PBE0 run on Sc2In2Al3N7 (space group R-3m), P substituting for N (next to 3 Al and 3 Sc), 4.76% P finished: theoretical widest gap near the Fermi level = 2.736 eV, theoretical gap between filled and empty levels = 2.736 eV
WC run on (010)-oriented InGaAlP₃ surface (space group Cc, no. 9), slab thickness = 5.9 Å finished: ionization potential = 5.21 eV
r²SCAN run on La₂GaSi₃ (space group Fmmm, no. 69), K on the La site (next to 4 Ga and 8 Si), 25% K doping finished: density of states within about 0.4 eV of the Fermi level = 0.480 states/eV per atom
r²SCAN run on (110)-oriented ZrW₄Mo₅ surface (space group P4/mmm, no. 123), slab thickness = 4.5 Å finished: density of states within about 0.2 eV of the Fermi level = 1.015 states/eV per atom
r²SCAN run on TaCo₆Si₆ (space group P6/mmm, no. 191) finished: density of states within about 0.4 eV of the Fermi level = 0.496 states/eV per atom
MS0 run on (100)-oriented ScPt₂Si₂ surface (space group P4/nmm, no. 129), slab thickness = 11.6 Å (remark: doubtful: it includes the strain energy of another functional's geometry) finished: surface energy = 1.66 J/m²
r²SCAN run on MnAl (space group Pm3̄m, no. 221), Bi on the Mn site, on 1 of 16 sublattice sites finished: density of states within about 0.4 eV of the Fermi level = 0.525 states/eV per atom, spin polarisation near the Fermi level = -44.85 %, largest spin moment on one atom = 3.523 μB
HSE12s run on Co5CuGa4 (space group P4/mmm) finished: theoretical band gap = 0.00 eV
r2SCAN+rVV10 run on Ag₃NO₃Se (space group R3c, no. 161), I on the Se site, on 1 of 4 sublattice sites finished: substitution energy = 2.57 eV
r²SCAN run on LiRhZn (space group Pm, no. 6) finished: volume = 13.0 Å³ per atom
r2SCAN+rVV10 run on AlOCl (space group Pca21), sheet, 2 layers finished: cleavage energy = 0.18 J/m²
PBEsol run on BaV₃O₈ (space group P2₁/m, no. 11), Pd on the vanadium site (site 3 of 3), on 1 of 12 sublattice sites (remark: doubtful: the cell isn't fully relaxed) finished: net spin moment of the cell = 3 μB, largest spin moment on one atom = 0.462 μB